Compound; Case; Functional; Remark; Result
amorphous In-Ga mixed oxide with a molar In-to-Ga ratio of 3:1; "O atom (bonded to 4 In; 2.58 Å from the defect) at an O vacancy holding one H (charge +1; as H on metal; the missing O was bonded to 3 In and 1 Ga; nearest metals In at 2.0 Å, In at 2.1 Å, Ga at 2.1 Å, In at 2.7 Å and Ga at 3.7 Å)"; r2SCAN; "not checked against measurements; a learned potential made the glass; without the cell's charged background, about 0.2 eV higher per unit of positive charge; with the core hole its sign may differ"; "initial-state chemical shift of the O 1s binding energy from its mean in the defect-free film 0.40 eV; initial-state O 1s core-level binding energy shift relative to the same atom in the defect-free structure 0.12 eV"
amorphous In-Ga-Zn-O (In:Ga:Zn = 1:4:1); "O atom (bonded to 3 Ga; 3.60 Å from the defect) at an O vacancy (charge +2; the missing O was bonded to 2 Ga and 1 Zn; nearest metals Ga at 2.3 Å, Zn at 2.4 Å, Ga at 2.6 Å, Ga at 3.5 Å and Ga at 3.6 Å)"; r2SCAN; "not checked against measurements; a learned potential made the glass; without the cell's charged background, about 0.2 eV higher per unit of positive charge; with the core hole its sign may differ"; "initial-state chemical shift of the O 1s binding energy from its mean in the defect-free film 0.79 eV; initial-state O 1s core-level binding energy shift relative to the same atom in the defect-free structure 0.04 eV"
amorphous In-Ga mixed oxide with a molar In-to-Ga ratio of 2:1; "O atom (bonded to 2 In and 1 Ga; 3.68 Å from the defect) at an O vacancy holding two H (charge +2; as one H on metal and a hydroxyl; the missing O was bonded to 2 In and 2 Ga; nearest metals Ga at 1.8 Å, Ga at 1.9 Å, In at 2.7 Å, In at 3.2 Å and Ga at 3.5 Å)"; r2SCAN; "not checked against measurements; a learned potential made the glass; includes a lasting rearrangement of the glass; without the cell's charged background, about 0.2 eV higher per unit of positive charge; with the core hole its sign may differ"; "initial-state chemical shift of the O 1s binding energy from its mean in the defect-free film -0.66 eV; initial-state O 1s core-level binding energy shift relative to the same atom in the defect-free structure 0.05 eV"
amorphous In-Ga-Zn-O (In:Ga:Zn = 2:3:1); "O atom (bonded to 2 In and 2 Ga; to 2 In, 1 Ga and 1 Zn without the defect; 2.57 Å from the defect) at interstitial H (charge -1; as H on metal; nearest metals In at 1.8 Å, Zn at 1.9 Å, Ga at 2.3 Å, In at 2.6 Å and In at 3.5 Å)"; r2SCAN; "not checked against measurements; a learned potential made the glass; usually not the lowest form at this charge; includes a lasting rearrangement of the glass; without the cell's charged background, about 0.2 eV higher per unit of positive charge; with the core hole its sign may differ"; "initial-state chemical shift of the O 1s binding energy from its mean in the defect-free film 0.07 eV; initial-state O 1s core-level binding energy shift relative to the same atom in the defect-free structure -0.05 eV"
amorphous In-Zn mixed oxide with a molar In-to-Zn ratio of 1:3; "O atom (bonded to 1 In and 3 Zn; 3.53 Å from the defect) at an O vacancy (charge 0; the missing O was bonded to 1 In and 3 Zn; nearest metals Zn at 1.5 Å, Zn at 1.5 Å, In at 2.1 Å, Zn at 2.5 Å and Zn at 3.0 Å)"; r2SCAN; "not checked against measurements; a learned potential made the glass; it may ionize in a larger cell; with the core hole its sign may differ"; "initial-state chemical shift of the O 1s binding energy from its mean in the defect-free film 0.28 eV; initial-state O 1s core-level binding energy shift relative to the same atom in the defect-free structure -0.01 eV"
amorphous In-Zn oxide (In:Zn = 5:1); "O atom (bonded to 4 In; 3.54 Å from the defect) at an O vacancy (charge +2; the missing O was bonded to 4 In; nearest metals In at 2.3 Å, In at 2.7 Å, In at 2.7 Å, In at 2.9 Å and In at 3.5 Å)"; r2SCAN; "not checked against measurements; a learned potential made the glass; includes a lasting rearrangement of the glass; without the cell's charged background, about 0.2 eV higher per unit of positive charge; with the core hole its sign may differ"; "initial-state chemical shift of the O 1s binding energy from its mean in the defect-free film 0.11 eV; initial-state O 1s core-level binding energy shift relative to the same atom in the defect-free structure -0.06 eV"
amorphous In-Ga mixed oxide with a molar In-to-Ga ratio of 1:5; "O atom (neighbours Ga at 1.85 Å (which has 4 O), Ga at 1.91 Å (5 O), Ga at 2.10 Å (5 O); 2.45 Å from the defect) at interstitial H (charge -1; as H on metal; nearest metals Ga at 1.5 Å, Ga at 2.6 Å, Ga at 2.7 Å, In at 2.8 Å and Ga at 3.1 Å)"; r2SCAN; "not checked against measurements; a learned potential made the glass; usually not the lowest form at this charge; includes a lasting rearrangement of the glass; without the cell's charged background, about 0.2 eV higher per unit of positive charge; with the core hole its sign may differ"; "initial-state chemical shift of the O 1s binding energy from its mean in the defect-free film -0.55 eV; initial-state O 1s core-level binding energy shift relative to the same atom in the defect-free structure -0.53 eV"
amorphous In-Ga-Zn-O (In:Ga:Zn = 3:2:1); "O atom (bonded to 2 In and 2 Zn; 3.32 Å from the defect) at interstitial H (charge -1; as H on metal; nearest metals In at 1.8 Å, In at 1.9 Å, Zn at 3.0 Å, In at 3.2 Å and Ga at 3.2 Å)"; r2SCAN; "not checked against measurements; a learned potential made the glass; usually not the lowest form at this charge; includes a lasting rearrangement of the glass; without the cell's charged background, about 0.2 eV higher per unit of positive charge; with the core hole its sign may differ"; "initial-state chemical shift of the O 1s binding energy from its mean in the defect-free film -0.17 eV; initial-state O 1s core-level binding energy shift relative to the same atom in the defect-free structure -0.04 eV"
amorphous In-Ga-Zn-O (In:Ga:Zn = 1:3:2); "O atom (bonded to 1 Ga and 3 Zn; 3.95 Å from the defect) at an O vacancy holding one H (charge +1; as H on metal; the missing O was bonded to 2 Ga and 1 Zn; nearest metals Ga at 1.8 Å, Zn at 2.0 Å, Ga at 2.8 Å, Zn at 3.3 Å and Ga at 3.5 Å)"; r2SCAN; "not checked against measurements; a learned potential made the glass; includes a lasting rearrangement of the glass; without the cell's charged background, about 0.2 eV higher per unit of positive charge; with the core hole its sign may differ"; "initial-state chemical shift of the O 1s binding energy from its mean in the defect-free film 0.28 eV; initial-state O 1s core-level binding energy shift relative to the same atom in the defect-free structure -0.02 eV"
amorphous In-Ga-Zn oxide (In:Ga:Zn = 2:1:2); "O atom (bonded to 2 In, 1 Ga and 1 Zn; 3.42 Å from the defect) at interstitial H (charge -1; as H on metal; nearest metals Zn at 1.6 Å, In at 1.9 Å, Ga at 3.4 Å, Zn at 3.5 Å and Zn at 3.5 Å)"; r2SCAN; "not checked against measurements; a learned potential made the glass; usually not the lowest form at this charge; without the cell's charged background, about 0.2 eV higher per unit of positive charge; with the core hole its sign may differ"; "initial-state chemical shift of the O 1s binding energy from its mean in the defect-free film 0.37 eV; initial-state O 1s core-level binding energy shift relative to the same atom in the defect-free structure -0.31 eV"
amorphous In-Ga-Zn-O (In:Ga:Zn = 1:1:2); O atom (neighbours Zn at 1.97 Å (which has 4 O), Zn at 2.03 Å (4 O), In at 2.08 Å (5 O), In at 2.15 Å (5 O)), sample 8, generated by quenching, no defect introduced; r2SCAN; "not checked against measurements; a learned potential made the glass"; initial-state chemical shift of the O 1s binding energy from its mean in the defect-free film 0.00 eV
amorphous Ga-Zn oxide (Ga:Zn = 2:1); "O atom (bonded to 2 Ga and 1 Zn; 2.63 Å from the defect) at an O vacancy with one H 2.5 Å away (charge -1; as H on metal; the missing O was bonded to 2 Ga and 2 Zn; the metals nearest to the vacant site are Zn at 1.6 Å, Ga at 2.1 Å, Ga at 2.2 Å, Zn at 2.4 Å and Ga at 3.6 Å)"; r2SCAN; "not checked against measurements; a learned potential made the glass; metals trap two of the electrons; without the cell's charged background, about 0.2 eV higher per unit of positive charge; with the core hole its sign may differ"; "initial-state chemical shift of the O 1s binding energy from its mean in the defect-free film -0.32 eV; initial-state O 1s core-level binding energy shift relative to the same atom in the defect-free structure -0.35 eV"
amorphous In-Zn mixed oxide with a molar In-to-Zn ratio of 1:2; "O atom (bonded to 1 In and 3 Zn; 2.64 Å from the defect) at an O vacancy with one H 2.9 Å away (charge -1; as H on metal; the missing O was bonded to 1 In and 3 Zn; the metals nearest to the vacant site are Zn at 1.5 Å, Zn at 1.6 Å, Zn at 1.9 Å, In at 2.7 Å and In at 2.9 Å)"; r2SCAN; "not checked against measurements; a learned potential made the glass; metals trap two of the electrons, and in HSE06 such forms are almost never as stable as charge +1; without the cell's charged background, about 0.2 eV higher per unit of positive charge; with the core hole its sign may differ"; "initial-state chemical shift of the O 1s binding energy from its mean in the defect-free film 0.17 eV; initial-state O 1s core-level binding energy shift relative to the same atom in the defect-free structure 0.07 eV"
amorphous Ga-Zn mixed oxide with a molar Ga-to-Zn ratio of 5:1; "O atom (bonded to 3 Ga; 3.05 Å from the defect) at an O vacancy holding two H (charge +2; as one H on metal and a hydroxyl; the missing O was bonded to 2 Ga and 1 Zn; nearest metals Ga at 1.8 Å, Ga at 2.1 Å, Zn at 2.5 Å, Ga at 2.9 Å and Ga at 3.1 Å)"; r2SCAN; "not checked against measurements; a learned potential made the glass; without the cell's charged background, about 0.2 eV higher per unit of positive charge; with the core hole its sign may differ"; "initial-state chemical shift of the O 1s binding energy from its mean in the defect-free film 0.52 eV; initial-state O 1s core-level binding energy shift relative to the same atom in the defect-free structure 0.61 eV"
amorphous In-Ga mixed oxide with a molar In-to-Ga ratio of 1:2; "O atom (bonded to 2 In and 2 Ga; 3.26 Å from the defect) at an O vacancy (charge 0; the missing O was bonded to 1 In and 2 Ga; nearest metals Ga at 1.5 Å, In at 1.9 Å, Ga at 2.4 Å, In at 3.2 Å and Ga at 3.6 Å)"; r2SCAN; "not checked against measurements; a learned potential made the glass; with the core hole its sign may differ"; "initial-state chemical shift of the O 1s binding energy from its mean in the defect-free film 0.60 eV; initial-state O 1s core-level binding energy shift relative to the same atom in the defect-free structure 0.05 eV"
amorphous Ga-Zn mixed oxide with a molar Ga-to-Zn ratio of 1:1; "O atom (bonded to 2 Ga and 2 Zn; to 1 Ga and 3 Zn without the defect; 3.52 Å from the defect) at interstitial H (charge -1; as a hydroxyl; nearest metals Zn at 2.4 Å, Zn at 2.5 Å, Ga at 2.6 Å, Ga at 2.7 Å and Zn at 2.7 Å)"; r2SCAN; "not checked against measurements; a learned potential made the glass; metals trap two of the electrons; includes a lasting rearrangement of the glass; without the cell's charged background, about 0.2 eV higher per unit of positive charge; with the core hole its sign may differ"; "initial-state chemical shift of the O 1s binding energy from its mean in the defect-free film -0.55 eV; initial-state O 1s core-level binding energy shift relative to the same atom in the defect-free structure -0.77 eV"